With rev-vdW-DF2, we obtain for a cluster of 5 Sn atoms on α-cristobalite SiO2(101) terminated by 2.4 OSi(CH3)3 and 2.4 OH groups per square nanometer (lowest total energy among the structures sampled, no cluster-surface reaction) (remark: the same calculation in r2SCAN+rVV10 missed its lab check; may include a change of the surface itself; includes a change of depth between the clusters) an energy to split into supported clusters of 3 and 2 atoms of 3.67 eV.